Calculated properties

[r2SCAN] cubic TaKO3 (Pm-3m), cubic perovskite structure, in tension along [110], other stresses relaxed (remark: run without spin, though a magnetic state lies lower at the highest stress; past the first instability in r2SCAN): strain energy (at 1% tensile strain) = 1.2 meV/atom, strain energy (at 2.5% tensile strain) = 7.3 meV/atom, strain energy (at 5% tensile strain) = 28.7 meV/atom, strain energy (at 7.5% tensile strain) = 63.1 meV/atom, strain energy (at 10% tensile strain) = 109.6 meV/atom, strain energy (at 12.5% tensile strain) = 167.3 meV/atom
[r2SCAN] Ru (Fm-3m), in shear on (110) along [1-10], other stresses relaxed: strain energy (at 1.4% shear strain) = 1.1 meV/atom, strain energy (at 3.5% shear strain) = 6.5 meV/atom, strain energy (at 7% shear strain) = 26.6 meV/atom, strain energy (at 10.5% shear strain) = 61.9 meV/atom
[r2SCAN] hexagonal NbSi2 (P6222), C40 structure, in shear on (0001) along [01-10], other stresses relaxed: strain energy (at 1.4% shear strain) = 1.3 meV/atom, strain energy (at 3.5% shear strain) = 8.1 meV/atom, strain energy (at 7% shear strain) = 32.1 meV/atom, strain energy (at 10.5% shear strain) = 71.3 meV/atom, strain energy (at 14% shear strain) = 124.2 meV/atom, strain energy (at 17.5% shear strain) = 188.0 meV/atom
[r2SCAN] cubic Ag (Fm-3m), in shear on (001) along [110], other stresses relaxed: strain energy (at 1.4% shear strain) = 0.4 meV/atom, strain energy (at 3.5% shear strain) = 2.7 meV/atom, strain energy (at 7% shear strain) = 10.8 meV/atom, strain energy (at 10.5% shear strain) = 23.4 meV/atom
[r2SCAN] V2AlC (P63/mmc), MAX-phase structure, in tension along [2-1-10], other stresses relaxed (remark: run without spin, though a magnetic state lies lower at the highest stress; past the first instability in r2SCAN): strain energy (at 20% tensile strain) = 295.0 meV/atom, strain energy (at 22.5% tensile strain) = 352.1 meV/atom, strain energy (at 25% tensile strain) = 409.1 meV/atom, strain energy (at 27.5% tensile strain) = 459.6 meV/atom
[r2SCAN] BN (P63mc), wurtzite structure, in shear on (10-10) along [-12-10], other stresses relaxed: strain energy (at 21% shear strain) = 304.2 meV/atom, strain energy (at 22.8% shear strain) = 347.5 meV/atom, strain energy (at 23.6% shear strain) = 367.7 meV/atom
[r2SCAN] SiC (P63mc), wurtzite structure, in tension along [10-10], other stresses relaxed: strain energy (at 15% tensile strain) = 298.3 meV/atom, strain energy (at 17.5% tensile strain) = 384.7 meV/atom, strain energy (at 20% tensile strain) = 471.1 meV/atom
[r2SCAN] cubic AlAs (F-43m), in uniaxial strain normal to (110), lateral lattice held: strain energy (at 1.2% tensile strain) = 1.5 meV/atom, strain energy (at 3% tensile strain) = 8.9 meV/atom, strain energy (at 6% tensile strain) = 33.9 meV/atom, strain energy (at 9% tensile strain) = 72.3 meV/atom, strain energy (at 12% tensile strain) = 121.6 meV/atom, strain energy (at 15% tensile strain) = 179.5 meV/atom